Calculations on Al2 Si1 Te1 (space group I-42d, No. 122) (temperature: 300, mass of: Si, mass: 72.6) with Boltzmann equation in r2SCAN+rVV10, with Si's mass set to 72.6 yield a share of the lattice thermal conductivity that is tunnelling between modes at 300 K by the Boltzmann equation in r2SCAN, with one element's mass changed of 0.69 %, a share of the heat-carrying phonons' scattering that is by four-phonon collisions at 300 K by the Boltzmann equation in r2SCAN, with one element's mass changed of 10.1 %, a free path beyond which half of the heat is carried at 300 K by the Boltzmann equation in r2SCAN, with one element's mass changed of 383.1 nm, a lattice thermal conductivity along a at 300 K by the Boltzmann equation in r2SCAN, with one element's mass changed of 24.05 W/(m K), a lattice thermal conductivity along b at 300 K by the Boltzmann equation in r2SCAN, with one element's mass changed of 24.05 W/(m K) and a lattice thermal conductivity along c at 300 K by the Boltzmann equation in r2SCAN, with one element's mass changed of 21.81 W/(m K). Calculations on As2 Cd2 Mg1 (space group I41/acd, No. 142) with DFT (r2SCAN) yield a density of 5.29 g/cm³, an energy above competing phases of 2 meV/atom and a cohesive energy of 2.30 eV/atom. Calculations on Al1 N6 Ta3 (space group Ia-3, No. 206) with DFT (r2SCAN) yield a formation energy of -1.26 eV/atom. Calculations on Al2 Cd1 N4 Si1 (space group Pmn21, No. 31) with r2SCAN+rVV10 yield a formation energy of -1.21 eV/atom. With r2SCAN+U, we obtain for O4 Ra1 U1 (space group Pbcm, No. 57) a formation energy of -3.36 eV/atom. With DFT (r2SCAN), we obtain for marcasite-type FeSe2 (space group Pnnm) a formation energy of -0.30 eV/atom. Experimentally, it has a formation enthalpy of -108.7 kJ/mol, or -0.37553 eV/atom (298 K). Calculations on Mn3 Ni2 Zn1 (space group P4/mmm, No. 123) with DFT (r2SCAN) yield a net magnetic moment of 2.23 μB/atom. Calculations on Al1 Cs1 Fe1 H6 (space group C2/m, No. 12) (treated as non-magnetic) with r2SCAN+rVV10 yield a density of 2.94 g/cm³ and a cohesive energy of 2.83 eV/atom. Calculations on tungsten dioxide (WO2) (space group P63/mmc, No. 194) (temperature: 300) with Boltzmann equation in the hybrid HSE06+D3 (remark: relaxed again to a c axis 7% shorter than its try's) yield a mean lattice thermal conductivity in HSE06 at 300 K of 208.4 W/(m K), a lattice thermal conductivity in its worst direction at 300 K by the Boltzmann equation in HSE06 of 6.35 W/(m K), a ratio of the best direction's lattice thermal conductivity to the worst's at 300 K by the Boltzmann equation in HSE06 of 48.76, a mean width of the phonons, as a share of their frequency, at 300 K by the Boltzmann equation in HSE06 of 0.30 % and a share of the lattice thermal conductivity that is tunnelling between modes at 300 K by the Boltzmann equation in HSE06 of 0.01 %. Calculations on Bi1 Fe1 O6 Sr1 Ti1 (space group R3, No. 146) with HSE06, on the structure from r2SCAN+U, of the electrons alone, at long wavelengths yield a refractive index of 2.315 and a birefringence of 0.105. Calculations on Ag1 I2 Tl1 (space group I4/mcm, No. 140) with DD-RSH-CAM with spin-orbit coupling yield a calculated band gap of 2.08 eV. With r2SCAN+rVV10, we obtain for Al3 As4 In1 (space group I-42m, No. 121) a density of 4.30 g/cm³, an energy above competing phases of 6 meV/atom and a cohesive energy of 3.81 eV/atom. With r2SCAN+rVV10, we obtain for Po1 Te1 (space group Fm-3m, No. 225) a bulk modulus of 55 GPa. Calculations on B1 Co5 Si2 (space group I4/mcm, No. 140) with DFT (r2SCAN) yield a highest zone-centre line's slope with pressure of 3.06 cm⁻¹ per GPa, a highest zone-centre line's Grüneisen parameter of 1.39, a highest Raman-active line's slope with pressure of 3.06 cm⁻¹ per GPa, a least Grüneisen parameter of a zone-centre line above 50 cm⁻¹ of 1.36, a bulk modulus under hydrostatic pressure of 236 GPa and a highest vibration at Γ, without the longitudinal shift of 517 cm⁻¹. Calculations on LiPd3H4 (space group Pbam) with anisotropic Eliashberg theory in PBEsol yield a superconducting temperature by anisotropic Eliashberg theory of 11.9 K. With DFT (r2SCAN), we obtain for MoTc4Si3 (space group Cmcm) a bulk modulus of 273 GPa. With hybrid DFT (HSE06), we obtain for BiMnSbO6 (space group P312) a calculated least direct gap of 3.03 eV. With HSEsol, we obtain for Rb4LiSn8TeBr19 (space group P1) a static dielectric constant of 32.7. With r2SCAN+rVV10, we obtain for Hg2 I2 Te1 (space group P212121, No. 19) a volume of 39.0 Å³/atom. With DFT (r2SCAN), we obtain for K5 Te1 (space group Pmmn, No. 59) a shear modulus of 2 GPa and a Young's modulus of 5 GPa. Calculations on B4 Hf2 Hg1 Nb1 (space group P3m1, No. 156) with DFT (r2SCAN) yield a volume of 12.4 Å³/atom. Calculations on Br12 C1 Zr6 (space group R-3, No. 148) with hybrid DFT (HSE06) yield a calculated least direct gap of 0.91 eV. Calculations on Ni3Ga3Si4 (space group Im-3m) with DFT (r2SCAN) yield a formation energy of -0.26 eV/atom. With r2SCAN, with independent particles, we obtain for Ni2ZnAl (space group Fm-3m) a film's extinction coefficient k at 365 nm of 1.41 and a film's refractive index n at 365 nm of 2.57. Calculations on potassium iodate (KIO3) (space group R3c, No. 161) with r2SCAN, of the electrons alone, at long wavelengths yield a birefringence of 0.138 and a refractive index of 1.814. Experiment gives KIO3 (triclinic, P1) a refractive index of 1.6959 (single crystal, at 589 nm, least principal value, 298 K). With DFT (r2SCAN), we obtain for Fe1 Ni1 O3 (space group R-3, No. 148) a density of 5.72 g/cm³, a cohesive energy of 4.91 eV/atom and a states at Fermi level of 0.29 per eV per atom. With DFT (r2SCAN), we obtain for Fe1 La1 N2 Pr1 (space group Pnma, No. 62) a bulk modulus of 118 GPa. Calculations on scandium molybdate (Sc2Mo3O12) (space group R-3c, No. 167) with DFT (r2SCAN) yield a formation energy of -2.67 eV/atom. Calculations on Ag2HgBr4 (space group Cmmm) with hybrid DFT (HSE06) yield a calculated least direct gap of 1.79 eV. With DFT (r2SCAN), we obtain for Al2 As4 Ge1 Mg1 (space group Pmn21, No. 31) a calculated band gap of 1.32 eV. Calculations on O4 Sb1 Sc1 (space group P21/c, No. 14) with DFT (r2SCAN) yield a bulk modulus of 195 GPa. Calculations on a (111)-oriented surface of Ni2 Si2 Th1 (space group P4/nmm, No. 129) (treated as non-magnetic) with DFT (r2SCAN) yield a work function of 4.02 eV.